Computed values

compound & symmetry & case & method & result \\
\hline
trigonal BeCdZnTe$_{3}$ & #156 & - & r2SCAN meta-GGA & volume 28.7 Å³ per atom \\
tetragonal Mg$_{4}$La$_{5}$Al & #123 & (110) slab, 5.5 Å slab & DFT (PBEsol) & work function 2.99 eV \\
K2HgTe2 & C2/m & (110) surface, 14.6 Å film & PBEsol+D3 & CBM depth below vacuum 1.85 eV \\
trigonal CoPt$_{2}$Ni$_{2}$Si$_{4}$ & #156 & (11$\bar{2}$0) slab, 3.9 Å slab & vdW-DF2 & work function 4.78 eV \\
cubic MgTi$_{3}$C & #221 & point defect In$_\text{Mg}$, site fraction 1/8 & r2SCAN meta-GGA & density of states N(E) averaged over approximately E$_{F}$ ± 0.4 eV 0.582 states/eV per atom \\
Na$_{3}$CrO$_{4}$ & - & (100) thin film, ~10 Å thick, indexed on the ordered crystal's axes & DFT (PBEsol) & density of states N(E) averaged over approximately E$_{F}$ ± 0.2 eV 0.576 states/eV per atom; DOS spin polarization near E$_{F}$ 99.92 %; largest on-site spin moment 1.065 μ_B \\
cubic Ti$_{4}$Au$_{4}$AlTl$_{3}$ & #215 & - & r2SCAN meta-GGA & hole effective mass m$_{h}$* harmonically averaged over directions 1.169 m_0; Hill shear modulus 40.43 GPa; VRH Young's modulus 108.6 GPa; E$_{mix}$ (ref. TiAuAl and TiAuTl, both F$\bar{4}$3m) -8.349 meV per atom; isotropic Poisson ratio (VRH) 0.343; polycrystalline longitudinal elastic wave velocity v$_{l}$ 3.952 km s⁻¹ \\
orthorhombic NpSi & #63 & (001) slab, 13.6 Å slab & r2SCAN meta-GGA & average nearest-neighbor distance ⟨d$_{NN}$⟩ 2.365 Å; geometric slab thickness excluding atomic radii 12.43 Å; minimum nearest-neighbour distance 2.290 Å \\